We ran HSE06 with spin-orbit coupling on K2AuBi in Cmcm and found that its HSE06 Rashba fraction of the CBM spin texture is 0.00 %, its valley splitting at the valence band maximum (HSE06) is 0.000 meV and its offset of the smallest direct gap above the band gap from the HSE06 hybrid functional with spin-orbit interaction is 0.24 eV.